{"compound": "Ga₂SiTe", "space_group": "P-4m2", "system": "carriers: electrons", "method": "full matrix elements in PBEsol, on HSE06's bands", "μn computed using full matrix elements [cm² V⁻¹ s⁻¹]": 520}
{"compound": "MgCdZn2S4", "space_group": "I-4", "system": "carriers: electrons", "method": "full matrix elements in PBEsol, on HSE06's bands", "μn computed using full matrix elements [cm² V⁻¹ s⁻¹]": 340}
{"compound": "Ba₃ZnO₄", "space_group": "R-3c", "method": "full matrix elements in PBEsol, on HSE06's bands", "μn computed using full matrix elements [cm² V⁻¹ s⁻¹]": 12}
{"compound": "Li₂CaSiO₄", "space_group": "I-42m", "method": "full matrix elements in PBEsol, on HSE06's bands", "μn computed using full matrix elements [cm² V⁻¹ s⁻¹]": 52}
{"compound": "K₂CuP", "space_group": "Cmcm", "method": "full matrix elements in PBEsol, on HSE06's bands", "μn computed using full matrix elements [cm² V⁻¹ s⁻¹]": 58}
{"compound": "Li₂SrSnTe₄", "space_group": "I-42m", "method": "full matrix elements in PBEsol, on HSE06's bands", "μn computed using full matrix elements [cm² V⁻¹ s⁻¹]": 100}
{"compound": "ZnBeTe₂", "space_group": "I-42d", "system": "carriers: electrons", "method": "full matrix elements in PBEsol, on HSE06's bands", "μn computed using full matrix elements [cm² V⁻¹ s⁻¹]": 190}
{"compound": "ErZnAsO", "space_group": "P4/nmm", "method": "full matrix elements in PBEsol, on HSE06's bands", "μn computed using full matrix elements [cm² V⁻¹ s⁻¹]": 140}